{"formula": "Al3Sc", "sg": "Pm-3m", "case": "randomly placed interstitial F atoms, 5.8 per 100 lattice sites", "xc": "PBEsol", "remark": "the interstitials may not be on their most stable site", "smallest nearest-neighbour separation between fluorine atoms [angstrom]": 2.25, "shortest F–Sc distance [angstrom]": 2.21, "shortest F–Al distance [angstrom]": 1.83, "smallest nearest-neighbour separation between scandium atoms [angstrom]": 3.98, "shortest Sc–Al distance [angstrom]": 2.68, "smallest nearest-neighbour separation between aluminum atoms [angstrom]": 2.60}
{"formula": "RhAl", "sg": "Pm-3m", "case": "randomly placed F atoms on Rh sites, 6.1 per 100 lattice sites, or 12% of the Rh sites", "xc": "PBEsol", "remark": "many defects may have changed form on relaxing", "smallest nearest-neighbour separation between fluorine atoms [angstrom]": 2.19, "shortest F–Rh distance [angstrom]": 2.30, "shortest F–Al distance [angstrom]": 1.80, "smallest nearest-neighbour separation between rhodium atoms [angstrom]": 2.80, "shortest Rh–Al distance [angstrom]": 2.40, "smallest nearest-neighbour separation between aluminum atoms [angstrom]": 2.70}